First-principles data

hexagonal chromic iodide in P6₃/mcm, no. 193 by r2SCAN+rVV10 => mean atomic volume 35.3 A^3/atom